amorphous In-Zn-O with In:Zn = 5:1, In atom (neighbours O at 2.16, 2.16, 2.17, 2.20 and 2.22 Å; H at 1.85 Å; nearest metal Zn at 3.08 Å; 1.85 Å from the defect) at interstitial H (charge -1; as H on metal; nearest metals In at 1.9 Å, In at 1.9 Å, In at 3.1 Å, In at 3.3 Å and Zn at 3.4 Å)
functional: HSE06 ΔSCF on r2SCAN geometries
remark: not checked against measurements; a learned potential made the glass; usually not the lowest form at this charge; without the cell's charged background, about 0.2 eV higher per unit of positive charge
core-level In 3d binding-energy shift (relative to its element's mean in the defect-free film): -0.35 eV

H3PO4 attack on a Zr(OH)3-OZr(OH)3 cluster representing ZrO2 with Zr–O bond rupture in aqueous medium, 2 further explicit waters, etchant at 1 mol/L, a path on which the metal first binds the new group
functional: ωB97M-V/C-PCM//B3LYP-D4
remark: this method missed its lab check; includes the metal's uptake of water; the metal may hold too few waters; forms with a further bridge, which can be much lower, were left out
Gibbs energy of the third intermediate relative to the separated reactants (with the bond whole and a new group other than water on the metal, 25 °C): -180.6 kJ/mol
Gibbs energy of the fourth transition state relative to the separated reactants (Zr-O breaks, 25 °C): -109.7 kJ/mol
Gibbs energy of the product complex relative to the separated reactants (25 °C): -109.7 kJ/mol

reaction Ru(dmpd)2* → Ru(CH3C(CH)CHC(CH2)CH3)(dmpd)* + H* on Ru(10-15) precovered with 11.8 H per nm², 1.69 nm² cell, dmpd: 2,4-dimethylpentadienyl
functional: rev-vdW-DF2
remark: this method missed its lab check on clean surfaces' barriers; it binds differently on the clean surface
energy of the transition state less that on the clean surface, both relative to the gas: 2.33 eV

cubic Y2O3, Si_{Y}-N_{O}, charge +3, spin 1/2, on the Y site with 6 O at a mean 2.28 Å, about C1 symmetry, nucleus: Y with 6 O at 2.17 to 2.66 Å, 3.48 Å from the atom with the most spin
functional: r2SCAN on HSE06 geometries
net spin on the atom (in its Voronoi cell): 0.005 electrons

amorphous InGaZnO_x (In/Ga/Zn molar ratio 1/4/1), O atom (bonded to 1 In and 2 Ga; 2.32 Å from the defect) at interstitial H (charge +1; as a hydroxyl; nearest metals Ga at 2.3 Å, Ga at 2.6 Å, In at 2.7 Å, Zn at 3.0 Å and Ga at 3.2 Å)
functional: r²SCAN
remark: not checked against measurements; a learned potential made the glass; without the cell's charged background, about 0.2 eV higher per unit of positive charge; with the core hole its sign may differ
initial-state O 1s binding-energy shift (relative to its element's mean in the defect-free film): 0.17 eV
initial-state O 1s binding-energy shift (relative to the same atom without the defect): 0.27 eV

one strontium atom on an unsupported GaS monolayer with one sulfur vacancy on the upper side
functional: RPBE on r2SCAN+rVV10 geometries
remark: the same calculation in r2SCAN+rVV10 missed its lab check
binding energy (at its deepest site, against the free atom, positive if bound): 2.04 eV
energy relative to the free atom (at the transition state for passing through): 0.00 eV
energy relative to an adatom on the pristine sheet (at its deepest site): -1.19 eV
energy relative to an adatom on the pristine sheet (at the transition state for passing through): 0.85 eV

initially clean ZrN(100) after adsorption of 9.5 Cl atoms per nm², 0.84 nm² cell
functional: r2SCAN+rVV10
work function: 5.96 eV
change in work function from the unmodified surface: 3.68 eV

hydroxylated monoclinic HfO2(001) surface (7.6 bridging OH/nm²), N atom (in C11H24HfN3; bonded to H, 2 C and Hf; donating an H bond to O) of reacted HfCp(NMe2)3 (turned into C11H24HfN3 (with H from the slab, on Hf and O)), coverage 0.95 per nm²
functional: r2SCAN on r2SCAN+rVV10 geometries
remark: other products may be lower
Bader charge of N (ground state): -1.26 e
Bader charge of N (with the core hole, counting its charge): -1.23 e
adsorbate's gain of Bader electrons with the core hole (which overstates the charge transfer): 0.14